DFT results

crystal, space group, method, remark, result
Al4 Ir5 Mo2 Ru1, "I4/mmm, No. 139", HSE06, -, density of states within about 0.4 eV of the Fermi energy 0.206 states/eV per atom
LaFeMoC2, I-4m2, HSEsol, -, density of states within about 0.4 eV of the Fermi energy 0.352 states/eV per atom; alloy formation enthalpy from the I4/mmm parent compounds LaFe2C2 and LaMo2C2 63.46 meV per atom
B5 Ga2 N6 P1, "R3m, No. 160", LDA, -, density of states within about 0.4 eV of the Fermi energy 0.044 states/eV per atom
In3GaN3Sb, Cm, SCAN+rVV10, doubtful, density of states within about 0.4 eV of the Fermi energy 0.179 states/eV per atom